First-principles data

We ran HSE06 on r²SCAN geometries on a Ga atom (bonded to 4 O; 3.94 Å from the defect) at an O vacancy (charge 0; the missing O was bonded to 2 Ga and 1 Zn; nearest metals Ga at 1.6 Å, Zn at 1.7 Å, Ga at 2.8 Å, Zn at 3.0 Å and Ga at 3.2 Å) in non-crystalline Ga-Zn oxide of metal composition Ga:Zn = 1:1 (remark: such values missed their lab check; a learned potential made the glass) and found that its ⁷¹Ga NMR quadrupolar coupling parameter C_Q is 4.4 MHz.

When a Ga atom (with a share of the trapped electrons; neighbours O at 1.90, 1.95 and 1.97 Å; nearest metal Ga at 2.46 Å; 1.67 Å from the defect) at an O vacancy (charge 0; the missing O was bonded to 3 Ga; nearest metals Ga at 1.4 Å, Ga at 1.7 Å, Ga at 2.0 Å, Ga at 3.3 Å and Ga at 3.7 Å) in a-InGaZnO (In:Ga:Zn = 1:4:1) is calculated with r²SCAN (remark: such values missed their lab check; a learned potential made the glass; includes a lasting rearrangement of the glass), the ⁷¹Ga NMR quadrupolar coupling parameter C_Q is -26.8 MHz and the electric field gradient asymmetry parameter is 0.87.

We ran r²SCAN on a Ga atom (bonded to 5 O; 3.30 Å from the defect) at interstitial H (charge -1; as H on metal; nearest metals Zn at 1.7 Å, Ga at 1.7 Å, Ga at 3.2 Å, Ga at 3.3 Å and Ga at 3.4 Å) in non-crystalline Ga-Zn oxide of metal composition Ga:Zn = 2:1 (remark: such values missed their lab check; a learned potential made the glass; usually not the lowest form at this charge; includes a lasting rearrangement of the glass) and found that its ⁷¹Ga NMR quadrupolar coupling parameter C_Q is 14.7 MHz and its electric field gradient asymmetry parameter is 0.30.

When a Ga atom (neighbours O at 1.86, 1.88, 1.89, 1.97 and 1.98 Å; nearest metal Ga at 2.88 Å; 3.97 Å from the defect) at an O vacancy (charge +2; the missing O was bonded to 2 In and 1 Ga; nearest metals In at 2.1 Å, In at 2.7 Å, Ga at 3.0 Å, Ga at 3.0 Å and Ga at 3.2 Å) in non-crystalline In-Ga oxide of metal composition In:Ga = 1:1 is calculated with LAK on r²SCAN geometries (remark: such values missed their lab check; a learned potential made the glass; includes a lasting rearrangement of the glass), the ⁷¹Ga NMR quadrupolar coupling parameter C_Q is 11.1 MHz and the electric field gradient asymmetry parameter is 0.84.